Simulation summary

standard-density a-SiO₂ network prepared by the bond-switch technique, one CO molecule, bottleneck of one cell, ring = 7 Si + 7 O, d(bottleneck center–nearest atom) = 2.36 Å in the unperturbed host, guest–host d_min = 2.57 Å for C···O by PBE0-D3(BJ) on r2SCAN+rVV10 geometries (remark: not checked against measurements; the glass is a bond-switching model) → bottleneck energy of the easiest permeation path through the glass, relative to the permeant in vacuum 0.47 eV, bottleneck energy of the easiest diffusion path through the glass, relative to the most stable site 0.75 eV